Simulation summary

When AgTe₃ [Im3̄m, No. 229] is calculated with PBE, the formation energy per atom is -0.02 eV/atom.
When Pb₂Ni₃PtSi₂ [Pm, No. 6] is calculated with PBE, the theoretical density is 10.53 g/cm³, the average distance from each atom to its closest neighbor is 2.427 Å, the unit-cell edge length a is 6.035 Å, the cell length b is 3.533 Å, the lattice parameter c is 6.225 Å and the conventional unit cell angle β is 90.77 deg.